With r²SCAN+rVV10, we obtain for Pb3Nb2SnO9 (P-3m1) a density of states within about 0.4 eV of the Fermi level of 0.348 states/eV per atom.

With DFT (r2SCAN), we obtain for Ba3Sr3Pb2SiGe3 (C2) a density of states within about 0.4 eV of the Fermi level of 0.368 states/eV per atom, a shear modulus (Hill average) of 21.89 GPa, a Young's modulus (Hill average) of 53.94 GPa, a Poisson's ratio (Hill average) of 0.232, a longitudinal speed of sound in a polycrystal of 3.382 km/s and a transverse speed of sound in a polycrystal of 1.998 km/s.

With DFT (LDA), we obtain for MnRu2As (P4/mmm) (spin-parallel state) a density of states within about 0.4 eV of the Fermi level of 0.725 states/eV per atom, a spin polarisation near the Fermi level of 30.43 % and a largest spin moment on one atom of 3.088 μB.

With hybrid DFT (HSE06), we obtain for GeSnC (Fdd2) (remark: doubtful: the cells may differ in a second way, such as a distortion that only some of them made, so their differences needn't come from the stated change) a density of states within about 0.4 eV of the Fermi level of 0.285 states/eV per atom.